Simulation summary

DFT (PBEsol) gives the (001) surface of La-Ir-In compound LaIrIn4 (Pmma) (22.3 Å film) a near-Fermi-level density of states (DOS, window half-width ≈ 0.2 eV) of 0.331 states/eV per atom.
r2SCAN meta-GGA predicts that a neutral missing copper atom in Ag-Cu compound AgCu6 (R-3) (28-atom cell) has an average outward displacement of the defect's nearest neighbors of -0.014 Å and a maximum host-atom displacement of 0.157 Å.
DFT (PBEsol) predicts that Bi1 Br1 Mn1 S2(100) (C2/m) (18.7 Å film) (remark: not the ground state) has a surface energy γ of 0.45 J/m².
LAK gives S1 Sb1 Sc4 Se1 Te1 (P2/m) a near-Fermi-level density of states (DOS, window half-width ≈ 0.4 eV) of 0.480 states/eV per atom.